At the r2SCAN with semicore states level, a Zn atom (bonded to 3 O at 1.87 to 1.89 Å) in low-density a-InGaZnO4 model with ρ = 4.75 g·cm⁻³ (undefected host, quenched structure no. 8) (remark: such values missed their lab check; a learned potential made the glass) shows a C_Q (e²qQ/h) of ⁶⁷Zn of 56.5 MHz.